Co4AgNi [#187] by r2SCAN+SOC -> DOS near E_F (about ±0.2 eV) 0.567 states/eV per atom, largest atomic spin magnetic moment 1.879 μ_B, largest single-atom μ_orb (magnitude) 0.085 μ_B